Simulation summary

Os3Te8 (R-3) | r²SCAN+rVV10 | shear modulus: 58 GPa | Young modulus: 141 GPa
Pr4As3Se (Cmmm) | r2SCAN meta-GGA | shear modulus: 49 GPa | Young modulus: 120 GPa
tetragonal Bi$_3$In$_5$ (I4/mcm), spin-restricted | r²SCAN+rVV10 | shear modulus: 7.7 GPa | Young modulus: 21.9 GPa
Fe3Ni12Zn (P4/mmm) | r2SCAN meta-GGA | shear modulus: 102 GPa | Young modulus: 263 GPa
Ni2AlP (P21/c) | r2SCAN meta-GGA | shear modulus: 76 GPa | Young modulus: 198 GPa
tetragonal LuRu$_2$Si$_2$ (I4/mmm) | r2SCAN meta-GGA | shear modulus: 84 GPa | Young modulus: 217 GPa
Sr2Pt6Zn3 (R-3c) | r2SCAN meta-GGA | shear modulus: 38 GPa | Young modulus: 102 GPa
cubic Al$_3$NZr$_3$ (Fd$\bar{3}$m) | r2SCAN meta-GGA | shear modulus: 94 GPa | Young modulus: 232 GPa